We ran r2SCAN+rVV10 on trigonal La3P2Te (space group P-3m1) and found that its mean Bader charge (La) is 1.64 e, its mean Bader charge (P) is -1.81 e and its mean Bader charge (Te) is -1.30 e.
When cubic CuPdHfMg (space group F-43m) is calculated with r²SCAN, the mean Bader charge (Mg) is 1.57 e, the mean Bader charge (Hf) is 1.55 e, the mean Bader charge (Pd) is -1.94 e and the mean Bader charge (Cu) is -1.18 e.
When orthorhombic ZnRu2P (space group Cmcm) is calculated with r²SCAN, the mean Bader charge (Ru) is -0.13 e, the mean Bader charge (Zn) is 0.37 e and the mean Bader charge (P) is -0.11 e.
When cubic Y3KF10 is calculated with r²SCAN, the mean Bader charge (K) is 0.92 e, the mean Bader charge (Y) is 2.41 e and the mean Bader charge (F) is -0.82 e.
We ran r²SCAN on MnPt5Cu2 (space group I4/mmm) and found that its mean Bader charge (Mn) is 1.13 e, its mean Bader charge (Pt) is -0.38 e and its mean Bader charge (Cu) is 0.38 e.
We ran r²SCAN on tetragonal ordered Fe2CoSn0.5Si0.5 (space group P-4m2) and found that its mean Bader charge (Fe) is 0.11 e, its mean Bader charge (Co) is -0.29 e, its mean Bader charge (Sn) is 0.13 e and its mean Bader charge (Si) is 0.01 e.
When orthorhombic Ga4HfSc3 (space group Pmma) is calculated with r²SCAN, the mean Bader charge (Sc) is 1.34 e, the mean Bader charge (Hf) is 0.89 e and the mean Bader charge (Ga) is -1.22 e.
We ran r²SCAN on monoclinic Ga3W2Ti4C3 (space group C2/c) and found that its mean Bader charge (Ti) is 1.50 e, its mean Bader charge (W) is 0.83 e, its mean Bader charge (Ga) is -0.69 e and its mean Bader charge (C) is -1.86 e.
When rhombohedral In4AuBiSe8 (space group R3m) is calculated with r2SCAN+rVV10, the mean Bader charge (Bi) is 1.16 e, the mean Bader charge (Au) is 0.08 e, the mean Bader charge (In) is 1.22 e and the mean Bader charge (Se) is -0.77 e.
When Ti6C3O2 (space group C2/m) is calculated with r²SCAN, the mean Bader charge (Ti) is 1.52 e, the mean Bader charge (C) is -2.05 e and the mean Bader charge (O) is -1.49 e.
When tetragonal AuCuPdSc (space group I-4m2) is calculated with r²SCAN, the mean Bader charge (Sc) is 1.65 e, the mean Bader charge (Pd) is -0.60 e, the mean Bader charge (Cu) is -0.12 e and the mean Bader charge (Au) is -0.92 e.
When triclinic C6H5N5 (space group P-1) is calculated with r2SCAN+rVV10, the mean Bader charge (C) is 0.80 e, the mean Bader charge (H) is 0.15 e and the mean Bader charge (N) is -1.10 e.
When Nb3Fe8Zn (space group R3m) is calculated with r²SCAN, the mean Bader charge (Nb) is 0.93 e, the mean Bader charge (Fe) is -0.35 e and the mean Bader charge (Zn) is 0.02 e.
We ran r2SCAN+rVV10 on monoclinic UTl5Se5 (space group C2/m) and found that its mean Bader charge (Tl) is 0.51 e, its mean Bader charge (U) is 1.96 e and its mean Bader charge (Se) is -0.91 e.
When triclinic Ta3Ti4Al3Ca10Si10O50 (space group P-1) is calculated with r²SCAN, the mean Bader charge (Ca) is 1.64 e, the mean Bader charge (Al) is 2.61 e, the mean Bader charge (Ti) is 2.40 e, the mean Bader charge (Ta) is 3.08 e, the mean Bader charge (Si) is 3.31 e and the mean Bader charge (O) is -1.52 e.
When rhombohedral SnU3Cs3S8 (space group R-3m) is calculated with r2SCAN+rVV10, the mean Bader charge (Cs) is 0.81 e, the mean Bader charge (U) is 2.05 e, the mean Bader charge (Sn) is 1.06 e and the mean Bader charge (S) is -1.20 e.
When FeCo7Ir2 (space group P-1) is calculated with r²SCAN, the mean Bader charge (Fe) is 0.44 e, the mean Bader charge (Co) is 0.17 e and the mean Bader charge (Ir) is -0.82 e.
When monoclinic Sn4Cu2Ni (space group C2/m) is calculated with r²SCAN, the mean Bader charge (Ni) is -0.47 e, the mean Bader charge (Cu) is -0.18 e and the mean Bader charge (Sn) is 0.21 e.
When tetragonal Al5Co2Y3 (space group P4/mbm) is calculated with r²SCAN, the mean Bader charge (Y) is 1.50 e, the mean Bader charge (Co) is -2.61 e and the mean Bader charge (Al) is 0.15 e.
When Ga7Al2 (space group P-31m) is calculated with r²SCAN, the mean Bader charge (Ga) is -0.14 e and the mean Bader charge (Al) is 0.49 e.
When orthorhombic AlSr2Ge3 (space group Fmmm) is calculated with r²SCAN, the mean Bader charge (Sr) is 1.36 e, the mean Bader charge (Al) is 1.07 e and the mean Bader charge (Ge) is -1.26 e.
When tetragonal BiYO2Br2 (space group P4mm) is calculated with r2SCAN+rVV10, the mean Bader charge (Y) is 2.20 e, the mean Bader charge (Bi) is 1.88 e, the mean Bader charge (O) is -1.33 e and the mean Bader charge (Br) is -0.71 e.
When Zr4Mn2In5 (space group P2/m) is calculated with r²SCAN, the mean Bader charge (Zr) is 1.17 e, the mean Bader charge (Mn) is -0.86 e and the mean Bader charge (In) is -0.59 e.
We ran r²SCAN on cubic ZrMg3 (space group Pm-3m) and found that its mean Bader charge (Mg) is 0.96 e and its mean Bader charge (Zr) is -2.89 e.